We ran r²SCAN+rVV10 shifted to the HSE06 gap on Ba$_2$AgInTe$_5$ (barium silver indium telluride) (space group Cmc2$_1$) and found that its refractive index n$_a$ at 589 nm is 3.00, its b-axis refractive index at 589 nm is 2.98 and its refractive index n in the crystallographic c direction at λ = 589 nm is 4.44.
We ran r²SCAN shifted to the HSE06 gap on PuPoO4 (space group I41/amd) and found that its refractive index at 589 nm (E ⊥ c) is 2.53 and its refractive index n in the crystallographic c direction at λ = 589 nm is 2.51.
When AgScHfS4 (space group Imma) is calculated with r²SCAN shifted to the HSE06 gap, the refractive index n$_a$ at 589 nm is 3.02, the b-axis refractive index at 589 nm is 2.99 and the refractive index n in the crystallographic c direction at λ = 589 nm is 2.99.
We ran r²SCAN+U shifted to the HSE06 gap on AcCdCr2O8 (space group I-4m2) and found that its refractive index at 589 nm (E ⊥ c) is 1.82 and its refractive index n in the crystallographic c direction at λ = 589 nm is 3.32.
We ran r²SCAN shifted to the HSE06 gap on As1 Cu1 O4 Tl2 (space group P2$_1$) and found that its refractive index at 589 nm at 43° to the c axis is 2.17, its b-axis refractive index at 589 nm is 2.25 and its refractive index at 589 nm for light polarized at 35° to a is 2.26.
We ran r²SCAN+rVV10 shifted to the HSE06 gap on C$_{13}$H$_{23}$BN$_2$ (space group P2$_1$) and found that its b-axis refractive index at 589 nm is 1.64, its refractive index (589 nm, nearly ⊥ bc plane) is 1.74 and its refractive index at 589 nm at 5° to the c axis is 1.76.
We ran r²SCAN+rVV10 shifted to the HSE06 gap on NaZn$_2$AlTe$_4$ (sodium zinc aluminum telluride) (space group I$\bar{4}$2m) and found that its refractive index at 589 nm (E ⊥ c) is 2.80 and its refractive index n in the crystallographic c direction at λ = 589 nm is 2.83.
When C$_7$H$_{12}$ClNO$_6$ (space group P$\bar{1}$) is calculated with r²SCAN+rVV10 shifted to the HSE06 gap, the principal refractive index at 589 nm (39° from b) is 1.53, the refractive index at 589 nm for light polarized at 37° to a is 1.82 and the refractive index at 589 nm at 21° to the c axis is 1.97.
We ran r²SCAN+rVV10 shifted to the HSE06 gap on Tl2AgScCl6 (space group I4/m) and found that its refractive index at 589 nm (E ⊥ c) is 2.01 and its refractive index n in the crystallographic c direction at λ = 589 nm is 2.02.
We ran r²SCAN+rVV10 shifted to the HSE06 gap on Tl$_2$HgZrCl$_6$ (thallium mercury zirconium chloride) (space group R3) and found that its refractive index at 589 nm (E ⊥ c) is 2.02 and its refractive index n in the crystallographic c direction at λ = 589 nm is 2.10.
We ran r²SCAN shifted to the HSE06 gap on Na$_2$BaPu$_2$O$_7$ (sodium barium plutonium oxide) (space group I4/mmm) and found that its refractive index at 589 nm (E ⊥ c) is 2.13 and its refractive index n in the crystallographic c direction at λ = 589 nm is 2.14.
We ran r²SCAN+U+rVV10 shifted to the HSE06 gap on Tl2MoBr4Cl2 (space group C2/m) and found that its b-axis refractive index at 589 nm is 2.28, its refractive index at 589 nm at 9° to the c axis is 2.61 and its refractive index (589 nm, nearly ⊥ bc plane) is 2.51.